crystal; symmetry; method; DOS effective mass md* for holes [m₀]; smallest principal effective mass of holes [m₀]
K2SnSi3O9·H2O; P212121, #19; r2SCAN; 10.94; 4.48